r²SCAN+rVV10 predicts that the band of the bend of CH bonded to two C and Hf (mixed with the C-C stretch of CH bonded to two C and Hf; the 4th highest in wavenumber of 6 such; 2 modes per cell) at the reacting site after the step O-H* + HfCp(NMe2)3 → O-Hf(C5H5)(NMe2)2* + HNMe2 on low-cristobalite SiO2(101) (single-silanol coverage: 4.9 nm⁻²) (A_cell = 1.6 nm²) (remark: such values missed their lab check in r2SCAN+rVV10; the product may have lower forms) has a harmonic wavenumber of the band's lowest mode of 1030 cm-1 and a harmonic wavenumber of the band's highest mode of 1047 cm-1. r²SCAN+rVV10 predicts that the band of the bend of SiH bonded to three Si (2 modes per cell) at the reacting site after the step N-H* + SiMe3(NMe2) → N-SiMe3* + HNMe2 on Si(100)-(2×1), with one NH2 and one H on each dimer, and every NH2 on the same side of the row (1.2 nm² cell) (remark: the product may have lower forms) has a harmonic wavenumber of the band's lowest mode of 601 cm-1 and a harmonic wavenumber of the band's highest mode of 620 cm-1. r²SCAN+rVV10 gives the band of the antisymmetric N-C stretch of CH3 bonded to N (mixed with the skeletal bend at Hf bonded to Ge and three N; rock of CH3 bonded to N; 3 modes per cell) at the reacting site after the step Ge-H* + Hf(NMe2)4 → Ge-Hf(NMe2)3* + HNMe2 on hydrogen-terminated germanium (100)-(2×1) with one hydrogen atom at each end of every dimer (A_cell = 1.3 nm²) (remark: the product may have lower forms) a harmonic wavenumber of the band's lowest mode of 1177 cm-1 and a harmonic wavenumber of the band's highest mode of 1188 cm-1. r²SCAN+rVV10 predicts that the band of the bend of OH bonded to two Al and Hf (the lower in wavenumber of 2 such; 2 modes per cell) at the reacting site before the step O-H* + O-HfCl3* → (O)2HfCl2* + HCl (earlier: HfCl4 binds at O-H and loses Cl as HCl) on (0001)-oriented α-Al2O3 with a hydroxylated surface (15.3 bridging OH sites/nm²) (A_cell = 1.4 nm²) (remark: such values missed their lab check in r2SCAN+rVV10) has a harmonic wavenumber of the band's lowest mode of 848 cm-1, a harmonic wavenumber of the band's highest mode of 881 cm-1, a harmonic wavenumber (as seen by a field normal to the surface) of 848 cm-1 and a harmonic wavenumber (as seen by a field parallel to the surface) of 875 cm-1.